## cesium rhodium platinum arsenide (CsRhPtAs2) in No. 119
DFT-r2SCAN results
density: 7.71 g/cm³
cohesive energy: 4.10 eV/atom
states at Fermi level: 0.665 per eV per atom

## LaMg2Pd in Cmcm
DFT-PBE results
density: 5.09 g/cm³
energy above competing phases: -31 meV/atom
cohesive energy: 3.27 eV/atom
states at Fermi level: 0.60 per eV per atom

## CrVO4-type InPO4 in Cmcm
DFT-r2SCAN results
density: 4.78 g/cm³
energy above competing phases: -60 meV/atom
cohesive energy: 5.11 eV/atom
expt.: density = 4.9 g/cm³

## yttrium nickel iridium silicide (YNiIr2Si2) in No. 74
DFT-r2SCAN results
density: 10.76 g/cm³
energy above competing phases: 24 meV/atom
cohesive energy: 6.37 eV/atom
states at Fermi level: 0.31 per eV per atom

## CoIBr in No. 9
r²SCAN+U+rVV10 results
density: 4.54 g/cm³
energy above competing phases: 33 meV/atom

## elpasolite Cs2KBiF6
DFT-r2SCAN results
density: 4.73 g/cm³
cohesive energy: 3.83 eV/atom

## thallium protactinium fluoride (TlPaF6) in No. 148
DFT-r2SCAN results
density: 6.62 g/cm³
energy above competing phases: 11 meV/atom
cohesive energy: 5.26 eV/atom

## cesium mercury chromium chloride (Cs2HgCrCl6) in No. 139
r²SCAN+U+rVV10 results
density: 4.28 g/cm³
energy above competing phases: 57 meV/atom

## CaMnSi2O6 in No. 15
r²SCAN+U+rVV10 results
density: 3.59 g/cm³
energy above competing phases: -14 meV/atom
expt.: density = 3.56 g/cm³ (johannsenite)

## niobium rhenium boride (NbReB) in No. 51
DFT-r2SCAN results
density: 12.81 g/cm³
energy above competing phases: 21 meV/atom
cohesive energy: 7.31 eV/atom
states at Fermi level: 0.38 per eV per atom

## beta-Lu2Si2O7
DFT-r2SCAN results
density: 6.24 g/cm³
energy above competing phases: -20 meV/atom
cohesive energy: 6.93 eV/atom
expt.: density = 6.23 g/cm³ (thortveitite type, monoclinic)

## DyAsTe in No. 62
DFT-r2SCAN results
density: 8.00 g/cm³
energy above competing phases: -22 meV/atom

## Mo3AsSe3 in No. 176
DFT-PBE results
density: 6.96 g/cm³
energy above competing phases: 120 meV/atom
cohesive energy: 4.66 eV/atom

## magnesium manganese boride (MgMn2B2) in No. 65
DFT-PBEsol results
density: 5.35 g/cm³
states at Fermi level: 0.59 per eV per atom

## niobium sulfide (NbS4) in No. 12
HSEsol results
density: 3.13 g/cm³
energy above competing phases: 262 meV/atom
expt.: NbS4 (amorphous): density = 3.38 g/cm³ (mechanochemically prepared powder, gas pycnometry)

## Na2AgAs in Cmcm
r²SCAN+rVV10 results
density: 4.27 g/cm³
energy above competing phases: -50 meV/atom
cohesive energy: 2.57 eV/atom